Calculated properties

crystal; system; functional; In-F distance (bond that the reaction breaks) [Å]; In-F Mayer bond order (bond that the reaction breaks); Al-C distance (bond that the reaction breaks) [Å]; Al-C Mayer bond order (bond that the reaction breaks); In-C distance (bond that the reaction forms) [Å]; In-C Mayer bond order (bond that the reaction forms)
reactant complex (RC) for the ligand-exchange reaction In(CH3)F2 + Al(CH3)3 → In(CH3)2F + Al(CH3)2F in the gas phase; singlet state; ωB97X-D3(BJ); 1.95; 0.83; 2.21; 0.56; 2.27; 0.56